{"compound": "PdAu", "space_group": "R-3m", "method": "WC", "density of states within about 0.2 eV of the Fermi energy [states/eV per atom]": 0.648, "mean Fermi velocity ⟨v_F⟩ [10⁵ m/s]": 5.170}
{"compound": "Ti5RuAlC3", "space_group": "R3m", "system": "+3% uniaxial strain along [0001], other dimensions held", "method": "r²SCAN", "density of states within about 0.2 eV of the Fermi energy [states/eV per atom]": 0.447, "E_strain [meV/atom]": 11.65, "uniaxial stress (+ tensile, − compressive) [GPa]": 9.578}
{"compound": "V6CoNi", "space_group": "Pm-3", "method": "r²SCAN", "density of states within about 0.2 eV of the Fermi energy [states/eV per atom]": 0.995}
{"compound": "ZrSnSe2Te2", "system": "sheet, +1.2% uniaxial strain along a shortest lattice vector", "method": "PBEsol", "remark": "doubtful", "density of states within about 0.2 eV of the Fermi energy [states/eV per atom]": 0.305, "E_strain [meV/atom]": 0.852}
{"compound": "Hf4TiN5", "space_group": "I4/mmm", "method": "vdW-DF", "density of states within about 0.2 eV of the Fermi energy [states/eV per atom]": 0.368}
{"compound": "SnSi₃C₂Ge₂", "space_group": "No. 25", "system": "+1.2% biaxial strain parallel to (100)", "method": "PBE", "density of states within about 0.2 eV of the Fermi energy [states/eV per atom]": 0.222}
{"compound": "gallium antimonide", "space_group": "No. 221", "method": "PBE", "density of states within about 0.2 eV of the Fermi energy [states/eV per atom]": 0.562, "mean Fermi velocity ⟨v_F⟩ [10⁵ m/s]": 11.97}
{"compound": "Ni₃Pb₂Se₂ shandite", "system": "-1.5% biaxial strain parallel to (10-10)", "method": "PBE", "density of states within about 0.2 eV of the Fermi energy [states/eV per atom]": 0.542, "E_strain [meV/atom]": 2.200, "mean biaxial stress (tension positive) [GPa]": -1.224}
{"compound": "FePt₂Ni", "space_group": "No. 123", "method": "r²SCAN", "density of states within about 0.2 eV of the Fermi energy [states/eV per atom]": 0.947, "mean Fermi velocity ⟨v_F⟩ [10⁵ m/s]": 3.789, "spin polarization around the Fermi energy [%]": -65.76, "maximum atom-resolved spin moment [μ_B]": 3.262}
{"compound": "FeNiO₃", "space_group": "No. 148", "method": "PBE+rVV10L", "density of states within about 0.2 eV of the Fermi energy [states/eV per atom]": 0.628, "maximum atom-resolved spin moment [μ_B]": 1.300}
{"compound": "YCI", "system": "sheet, biaxial strain ε_∥ = +1.2%", "method": "LDA", "density of states within about 0.2 eV of the Fermi energy [states/eV per atom]": 0.284, "E_strain [meV/atom]": 1.354, "mean in-plane stress (σ_xx + σ_yy)/2 (negative in compression) [N/m]": 1.207}
{"compound": "TiMoAl4", "space_group": "Amm2", "system": "+2% biaxial strain in the (010) plane, other dimensions held", "method": "optB88-vdW", "density of states within about 0.2 eV of the Fermi energy [states/eV per atom]": 0.664}
{"compound": "TiNbAlC", "space_group": "No. 164", "system": "biaxially strained by +1.5% in the (0001) plane, cell otherwise fixed", "method": "PBE", "density of states within about 0.2 eV of the Fermi energy [states/eV per atom]": 0.329, "E_strain [meV/atom]": 7.517, "mean biaxial stress (tension positive) [GPa]": 5.529}
{"compound": "B11 TiAg", "method": "PBEsol", "density of states within about 0.2 eV of the Fermi energy [states/eV per atom]": 0.479, "Drude plasma energy ħω_p averaged over directions [eV]": 4.345, "unscreened plasma energy in the basal plane [eV]": 4.692, "unscreened plasma frequency along c [eV]": 3.550, "direction-averaged ρλ [10⁻¹⁶ Ω m²]": 17.14, "product of resistivity and electron mean free path in the ab plane [10⁻¹⁶ Ω m²]": 16.47}
{"compound": "ZrTiN₂", "space_group": "No. 166", "system": "+3% biaxial strain parallel to (0001)", "method": "PBEsol", "density of states within about 0.2 eV of the Fermi energy [states/eV per atom]": 0.378, "E_strain [meV/atom]": 26.42, "mean biaxial stress (tension positive) [GPa]": 13.07}
{"compound": "PtCo3Si4", "space_group": "R3", "method": "WC", "density of states within about 0.2 eV of the Fermi energy [states/eV per atom]": 0.437}
{"compound": "Sn₃Si₅", "space_group": "No. 156", "system": "same cell size and shape as Ge₃Si₅", "method": "r2SCAN+rVV10", "density of states within about 0.2 eV of the Fermi energy [states/eV per atom]": 0.213}
{"compound": "CoPtAl₂", "space_group": "No. 123", "system": "same cell size and shape as CoNiAl₂", "method": "PBE", "density of states within about 0.2 eV of the Fermi energy [states/eV per atom]": 0.372, "mean Fermi velocity ⟨v_F⟩ [10⁵ m/s]": 5.765, "spin polarization around the Fermi energy [%]": 11.84, "maximum atom-resolved spin moment [μ_B]": 0.702}
{"compound": "Zn6GaSb", "space_group": "P-6m2", "method": "LDA+SOC", "density of states within about 0.2 eV of the Fermi energy [states/eV per atom]": 0.372}
{"compound": "IrWO₅", "space_group": "No. 38", "system": "+1.6% biaxial strain parallel to (001)", "method": "r²SCAN", "density of states within about 0.2 eV of the Fermi energy [states/eV per atom]": 0.259, "maximum atom-resolved spin moment [μ_B]": 0.000, "E_strain [meV/atom]": 11.74, "mean biaxial stress (tension positive) [GPa]": 9.072}
{"compound": "CuCdS₂", "space_group": "No. 115", "method": "PBEsol", "density of states within about 0.2 eV of the Fermi energy [states/eV per atom]": 0.791, "mean Fermi velocity ⟨v_F⟩ [10⁵ m/s]": 2.953}
{"compound": "WAg", "space_group": "No. 65", "method": "PBE", "density of states within about 0.2 eV of the Fermi energy [states/eV per atom]": 0.692, "mean Fermi velocity ⟨v_F⟩ [10⁵ m/s]": 5.631}
{"compound": "NbTaAl6", "space_group": "C2/m", "system": "+1% biaxial strain in the (001) plane", "method": "PBEsol", "density of states within about 0.2 eV of the Fermi energy [states/eV per atom]": 0.145}
{"compound": "Pt₂GeSi", "space_group": "No. 31", "system": "-3% biaxial strain parallel to (001)", "method": "PBE", "density of states within about 0.2 eV of the Fermi energy [states/eV per atom]": 0.256, "E_strain [meV/atom]": 22.29, "mean biaxial stress (tension positive) [GPa]": -7.402}
{"compound": "dizirconium silicide", "space_group": "No. 166", "method": "r2SCAN+rVV10", "density of states within about 0.2 eV of the Fermi energy [states/eV per atom]": 0.398, "mean Fermi velocity ⟨v_F⟩ [10⁵ m/s]": 2.964}
{"compound": "NbVC", "space_group": "No. 156", "method": "r²SCAN", "density of states within about 0.2 eV of the Fermi energy [states/eV per atom]": 0.403, "mean Fermi velocity ⟨v_F⟩ [10⁵ m/s]": 2.628}
{"compound": "FeAl", "space_group": "Pm-3m", "observed": "Young's modulus 260 GPa", "method": "PBEsol", "density of states within about 0.2 eV of the Fermi energy [states/eV per atom]": 1.060, "mean Fermi velocity ⟨v_F⟩ [10⁵ m/s]": 3.215, "spin polarization around the Fermi energy [%]": -73.55, "G_VRH [GPa]": 111.2, "Hill-averaged Young's modulus [GPa]": 279.4, "c11 [GPa]": 281.5}
{"compound": "TiTaAl₆", "space_group": "No. 65", "system": "-3% biaxial strain parallel to (001)", "method": "LDA", "density of states within about 0.2 eV of the Fermi energy [states/eV per atom]": 0.308}
{"compound": "Cu₂IrAg", "space_group": "No. 12", "method": "PBEsol", "density of states within about 0.2 eV of the Fermi energy [states/eV per atom]": 0.665, "mean Fermi velocity ⟨v_F⟩ [10⁵ m/s]": 3.978, "Drude plasma energy ħω_p averaged over directions [eV]": 5.161, "direction-averaged ρλ [10⁻¹⁶ Ω m²]": 9.697}
{"compound": "Sn₂PbSi₅", "space_group": "No. 35", "method": "PBEsol", "density of states within about 0.2 eV of the Fermi energy [states/eV per atom]": 0.094}
{"compound": "HfTi3N4", "space_group": "P-6m2", "method": "WC", "remark": "doubtful: the k-mesh, or the interpolation on it, may be too coarse", "density of states within about 0.2 eV of the Fermi energy [states/eV per atom]": 0.324}
{"compound": "AuCuSn₂", "space_group": "No. 164", "system": "ε = +3.6% along [0001], all other strain components zero", "method": "AM05+SOC", "density of states within about 0.2 eV of the Fermi energy [states/eV per atom]": 0.336, "mean Fermi velocity ⟨v_F⟩ [10⁵ m/s]": 10.97}